Calculated properties

SnInAu (space group P4_2/mmc) was studied in HSE, where its lowest optical phonon frequency at Γ (imaginary shown as negative) equals 47.75 cm-1.